Simulation summary

PBE run on monoclinic CoPtNi2Si4 (P21/m) finished: mean separation ⟨d⟩ between platinum and its 10 closest neighbors = 2.589 Å